Simulation summary

## Si dangling bond backed by three C near the nitrided SiO$_{2}$/4H-SiC interface on the polar faces, 0.7 Å into the 4H-SiC from interface 1, the Si face, (0001), of 4H-SiC against nitrided SiO2, total charge 0, reaction: Si• + H2S → Si-SH + H
hybrid DFT (HSE06) results
remark: one path at one site in one model; the bonds that change differ from those named; the end is hardly a minimum; not checked against measurements
activation energy of the reverse reaction: 0.02 eV
energy difference between final and initial states, E$_{f}$ − E$_{i}$: 0.22 eV